First-principles data

orthorhombic AlGaAu₃Ba (space group Cmcm)
functional: DFT-r2SCAN
EFG tensor eigenvalue Vzz for Ba: -2.21 ×10²¹ V/m²
asymmetry parameter η of the Ba EFG tensor: 0.87
absolute value of eQV_zz/h at the barium nucleus: 12.6 MHz
highest-frequency Ba NQR line: 7.06 MHz
EFG tensor eigenvalue Vzz for Ga: 4.09 ×10²¹ V/m²
asymmetry parameter η of the Ga EFG tensor: 0.89

C15 Ir₂Tm
functional: DFT-r2SCAN
bulk modulus B: 224 GPa